Compound, Symmetry, Theory, Formation enthalpy [eV/atom]
N3S3F3 (trithiazyl trifluoride), "R-3, no. 148", r²SCAN+D4, -0.37
Ca2NiZnP2, "P-6m2, no. 187", GGA-PBE, -0.84
PbHgF6, "I4_122, no. 98", GGA-PBEsol, -1.65
Cr3O2F4, "P2_1/c, no. 14", r²SCAN+U, -2.58
BaBeGe2S6, C2, r²SCANh, -0.98
RbGaSnTe4, "Ama2, no. 40", r²SCAN+rVV10, -0.56
Cs3NiO2(CO3), "P-1, no. 2", r²SCAN+U, -1.64
La2CuSnO6, "P2_1/c, no. 14", r²SCAN+rVV10, -2.68